bare W(110), surface W atom (bonded to 10 W, and to Cl and W of the adsorbate; 0.1 Å above the adsorbate-free surface's top heavy atom; one of 4 alike) beside reacted WCl6 (split into Cl4W (on W) and 2 × Cl (on W)), coverage 0.88 per nm² by r2SCAN+rVV10 (remark: other products may be lower) -> lower end of the W–W bond-length range 2.69 Å, length of the longest tungsten–tungsten bond 3.19 Å, r(W_surf–Cl_ads) 2.56 Å, W–W bond distance to the adsorbed species 2.95 Å